| crystal | space group | functional | shear elastic modulus [GPa] | modulus of elasticity [GPa] |
|---|---|---|---|---|
| Li6CdBi5 | P2/m | r2SCAN+rVV10 | 15 | 39 |
| V4SiC2 | P63/mmc | DFT (r2SCAN) | 124 | 314 |
| Ag4AlF7 | C2/m | r2SCAN+rVV10 | 11 | 31 |
| Y5Ga2Sb2 | Cmce | DFT (r2SCAN) | 37 | 93 |
| Ag2PbTeS2 | Imm2 | r2SCAN+rVV10 | 9 | 26 |
| La2Zn2O5 | C2/c | DFT (r2SCAN) | 50 | 130 |
| Cr5S8 | C2/m | DFT (r2SCAN) | 45 | 112 |
| OsGa3 | P42/mnm | DFT (r2SCAN) | 78 | 197 |
| Y2AlS | Cmcm | DFT (r2SCAN) | 33 | 85 |
| AgAl5O8 | F-43m | r2SCAN+rVV10 | 58 | 159 |
| NbSiO4 | I41/amd | DFT (r2SCAN) | 87 | 230 |
| Zr4PdGa | P4/mcc | DFT (r2SCAN) | 35 | 97 |
| Rh7Te10 | P-1 | DFT (r2SCAN) | 37 | 96 |
| Rb2CaBr4 | I4/mmm | r2SCAN+rVV10 | 8 | 21 |
| TcCuAl2 | P4/mmm | DFT (r2SCAN) | 107 | 266 |
| Hf3TaAl2C2 | P3m1 | DFT-LDA | 119 | 288 |
| MnSn3Ge8Te12 | Cm | r2SCAN+rVV10 | 22 | 54 |
| Li4IrO4 | I4/m | DFT (r2SCAN) | 27 | 72 |
| DyMn2O6 | P-31m | DFT (r2SCAN) | 62 | 166 |
| NiAl2 | Fm-3m | DFT (r2SCAN) | 58 | 151 |
| MgNiO2 | R-3m | r2SCAN+U | 121 | 300 |
| HfZrMo4 | F-43m | DFT (r2SCAN) | 66 | 179 |
| Ti3PN | Cmcm | DFT (r2SCAN) | 123 | 307 |
| SrNdNi2Ge4 | Amm2 | DFT (r2SCAN) | 52 | 130 |